First-principles data

r2SCAN+U run on TiSnNbO6 (P-31c) finished: electrons per atom (filled shells, Nb 4d) = 2.6, band centre from the Fermi level (filled shells, Nb 4d) = -6.44 eV, electrons per atom (filled shells, O 2p) = 4.9, band centre from the Fermi level (filled shells, O 2p) = -5.53 eV
r2SCAN meta-GGA run on AlGa₆Pd (#12) finished: electrons per atom (filled shells, Al 3p) = 2.0, band centre from the Fermi level (filled shells, Al 3p) = -5.17 eV